First-principles data

wurtzite GaN [P63mc], interstitial H next to interstitial N, charge +1, spin 1/2, about C1 symmetry / HSE06 / net unpaired spin on all gallium atoms combined 0.04 electrons / net unpaired spin on all hydrogen atoms combined 0.01 electrons / net unpaired spin on all nitrogen atoms combined 0.94 electrons
InGaZnO4 [P2/m], Zn on Ga's site next to Zn on Ga's site, Ga and Zn ordered in rows, charge 0, spin 1, about C2h symmetry / DD-PBE0 on HSE06 geometries / net unpaired spin on all gallium atoms combined 0.00 electrons / net unpaired spin on all indium atoms combined -0.01 electrons / net unpaired spin on all oxygen atoms combined 1.97 electrons / net unpaired spin on all zinc atoms combined 0.03 electrons
beta-Ga2O3 [C2/m], Zn on Ga's site, charge +1, spin 1, on the Ga site with 4 O at a mean 1.84 Å, about Cs symmetry / DD-PBE0 on HSE06 geometries / net unpaired spin on all gallium atoms combined -0.04 electrons / net unpaired spin on all oxygen atoms combined 2.04 electrons / net unpaired spin on all zinc atoms combined 0.01 electrons
diamond cubic Si [Fd-3m], Ga on Si's site next to a vacancy of Si, charge -1, spin 1, about C3v symmetry / DD-PBE0 on HSE06 geometries / net unpaired spin on all gallium atoms combined 0.00 electrons / net unpaired spin on all silicon atoms combined 2.00 electrons
GaP, phosphorus–gallium divacancy (Va<sub>P</sub>–Va<sub>Ga</sub>), +2 charge state, spin-1, near-Cs symmetry / DD-PBE0 on HSE06 geometries / net unpaired spin on all gallium atoms combined 0.22 electrons / net unpaired spin on all phosphorus atoms combined 1.78 electrons